DFT results

Formula; Symmetry; Case; Method; Remark; Surface energy [J/m²]; experimental value
In4Pd5Zr; P4/mmm; (110) facet, 7.1 Å slab; PBEsol; -; 1.0; -
H2Sr2Te; I4/mmm; (100) facet, 12.3 Å slab; PET-OMAD-S+D3(BJ) (machine-learned potential); -; 1.2; -
ordered MgSe0.5Te0.5; P3m1; (11-20) facet, 11.0 Å slab; PBEsol; -; 0.4; -
GaNiY; Pnma; (010) facet, 4.2 Å slab; r2SCAN; -; 1.5; -
CuGePSe; R3m; (11-20) facet, 17.3 Å slab; HSE06; doubtful: it includes the strain energy of another functional's geometry; 0.5; -
Fe2Yb; P63/mmc; (10-10) facet, 8.6 Å slab; r2SCAN; doubtful: it includes the strain energy of another functional's geometry; 0.8; -
CdO; Pm-3n; (111) facet, 7.2 Å slab; MACE-MPA-0+D3(BJ) (machine-learned potential); -; 0.7; CdO (Fm-3m): mean surface energy = 0.5 J/m² (rough surface enthalpy from heat of dissolution of powder, heat of solution calorimetry)
In2MgRh3; P-3m1; (10-10) facet, 11.6 Å slab; r2SCAN+D3(BJ)-ATM; -; 2.1; -